{"formula": "W (110), bare", "case": "reaction Mo(CO)6 → Mo(CO)5* + CO* at a full inhibitor layer of benzenethiol (bound by PhSH → C6H5* + S* + ½ H2; 2.0 per nm²), 1.48 nm² cell", "xc": "r2SCAN+rVV10", "d(Mo–C) of the reacting pair at the TS [Å]": 2.24, "d(C–W) of the reacting pair at the TS [Å]": 2.95}
{"formula": "bare Mo(110)", "case": "reaction Mo(CO)6 → Mo(CO)5* + CO* at a full inhibitor layer of butanoic acid (bound by nPrCOOH → C4H7O* + O* + ½ H2; 3.9 per nm²), 1.54 nm² cell", "xc": "r2SCAN+rVV10", "remark": "an unconfirmed saddle; the inhibitors move aside, over an unknown barrier", "smaller reactive Mo-C separation at the transition state [Å]": 2.28, "d_long(Mo-C) of the reacting pairs at the TS [Å]": 2.78}